DFT results

Compound	Space group	System	Theory	Remark	Result
Ti3Cu2Al	P4/mmm	neutral Ti-on-Al antisite, 24-atom cell	r2SCAN	-	near-Fermi-level density of states (DOS, window half-width ≈ 0.4 eV) 1.079 states/eV per atom
tetragonal Ag₂HgGeTe₄ (1 0 0)	I-42m, tetragonal	9.5 Å film	HSE12s	-	IP 5.70 eV
orthorhombic Rb₂NiAs₂ (1 0 0)	Cmcm, orthorhombic	6.8 Å film	HISS	-	EA 1.11 eV
SnGe3Si10	R3m	C substituting for Si (site 7 of 10), 1 in 30	r2SCAN+SOC	-	near-Fermi-level density of states (DOS, window half-width ≈ 0.4 eV) 0.083 states/eV per atom
triclinic Li₂ZnSiSeSTe₂	P1, triclinic	-	r2SCAN	doubtful	effective mass of electrons 0.31 m_0
TmFe4Cu3O12	Im-3	neutral H interstitial, 40-atom cell	r2SCAN	-	near-Fermi-level density of states (DOS, window half-width ≈ 0.4 eV) 0.381 states/eV per atom; spin polarisation in the vicinity of the Fermi level -31.57 %; maximum site-projected spin moment 3.295 μ_B
trigonal Ir₂InO₆	P-31m, trigonal	neutral vacant O site (Va_O), 27-atom cell	mBEEF	-	near-Fermi-level density of states (DOS, window half-width ≈ 0.4 eV) 0.504 states/eV per atom; spin polarisation in the vicinity of the Fermi level -9.50 %; total magnetization of the cell 3.773 μ_B; maximum site-projected spin moment 0.483 μ_B
trigonal CrHfCN	P3m1, trigonal	neutral vacant Hf site (Va_Hf) (next to 3 C and 3 N), 48-atom cell, from the pure elements	PBEsol	-	defect formation enthalpy ΔH_f 5.87 eV
monoclinic Pt₇Ag₅	Cm, monoclinic	Ga-for-Pt substitution (Ga_Pt) (site 5 of 7), 1 in 21	PBEsol	-	near-Fermi-level density of states (DOS, window half-width ≈ 0.4 eV) 0.775 states/eV per atom
cubic Be₃ZnTe₄	P-43m, cubic	Sb-for-Te substitution (Sb_Te), 1 in 32	PBEsol	-	substitution energy E_sub 1.67 eV
tetragonal PtCu₈ (0 0 1)	I4/mmm, tetragonal	7.3 Å film	PBEsol	-	surface formation energy 1.86 J/m^2
tetragonal Ba₄RhO₆	I4/mmm, tetragonal	-	N12	-	near-Fermi-level density of states (DOS, window half-width ≈ 0.4 eV) 0.405 states/eV per atom
GaAl3As4	Cm	neutral As vacancy (site 3 of 8), 32-atom cell	HSE06	-	calculated E_LUMO − E_HOMO 0.000 eV
tetragonal Zr₂TiNbN₄ (1 1 0)	P4mm, tetragonal	8.9 Å film	PBEsol	-	near-Fermi-level density of states (DOS, window half-width ≈ 0.2 eV) 0.393 states/eV per atom
orthorhombic TaPt₂ (0 0 1)	Cmcm, orthorhombic	4.7 Å film	PET-MAD-S 1.6 (machine-learned potential)	-	surface formation energy 1.87 J/m^2
orthorhombic Na₅InO₄ (0 0 1)	Pmmn, orthorhombic	10.9 Å film	HSE06	-	calculated lowest direct bandgap 2.607 eV
K2CuBrCl6	I4/mmm	-	TM	doubtful	direction-averaged hole mass m_h (harmonic mean) 0.398 m_0
RbGeO6I	P312	(11-20) surface, 10.1 Å film	r2SCAN+D3(BJ)	doubtful: it includes the strain energy of another functional's geometry	surface formation energy 1.04 J/m^2
orthorhombic RuNiCu₂Al₄	Amm2, orthorhombic	Zn-for-Al substitution (Zn_Al) (site 1 of 2), 1 in 16	MACE-MPA-0 (machine-learned potential)	-	substitution energy E_sub 0.62 eV
tetragonal NbW₂MoCo₈	P-4m2, tetragonal	-	r2SCAN	-	cell length a 4.731 Å; c-axis lattice parameter 6.702 Å
hexagonal ScIrGa (10-10)	P-62m, hexagonal	6.1 Å film	r2SCAN+SOC	-	electron work function 3.69 eV
tetragonal FeNi₂ (1 1 0)	I4/mmm, tetragonal	5.2 Å film	PET-OMat-S (machine-learned potential)	-	surface formation energy 2.45 J/m^2
orthorhombic CdZn₃STe₃	Pmm2, orthorhombic	-	LC-ωPBE	-	calculated maximum bandgap in the neighbourhood of the Fermi energy 5.990 eV; calculated E_LUMO − E_HOMO 5.990 eV
monoclinic Zr₂TiC₂	C2/m, monoclinic	-	HSE12s	-	near-Fermi-level density of states (DOS, window half-width ≈ 0.2 eV) 0.300 states/eV per atom
tetragonal Mg₂TiAu₃ (1 0 1)	P4/mmm, tetragonal	12.1 Å film	TM	-	calculated E_gap 0.00 eV
trigonal VReMoO₈	P3m1, trigonal	-	vdW-DF2	-	near-Fermi-level density of states (DOS, window half-width ≈ 0.4 eV) 0.298 states/eV per atom; spin polarisation in the vicinity of the Fermi level 79.98 %; maximum site-projected spin moment 1.529 μ_B; mixing energy relative to VMo₂O₈ and VRe₂O₈ in the P-3m1 structure -11.00 meV/atom
orthorhombic MgB₄ (0 0 1)	Pnma, orthorhombic	7.4 Å film	HSE06	-	IP 3.75 eV
rhombohedral Ti₃Mo₂ (0001)	R-3m, rhombohedral	9.1 Å film	HSE06	-	near-Fermi-level density of states (DOS, window half-width ≈ 0.2 eV) 0.982 states/eV per atom
trigonal In₂GaAl₃P₆	P3m1, trigonal	Pb-for-In substitution (Pb_In) (site 1 of 2), 1 in 6	MS1	-	calculated E_LUMO − E_HOMO 0.000 eV
tetragonal AgZn₄ (1 1 0)	I4/m, tetragonal	13.0 Å film	r2SCAN+D3(BJ)-ATM	-	electron work function 4.26 eV
rhombohedral B₁₃C₂	R-3m, rhombohedral	N-for-B substitution (N_B) (next to 6 B), 1.92% N	TM	-	near-Fermi-level density of states (DOS, window half-width ≈ 0.4 eV) 0.155 states/eV per atom
VMnAl2	F-43m	-	SevenNet-0 (machine-learned potential)	-	mean atomic volume 13.2 Å³/atom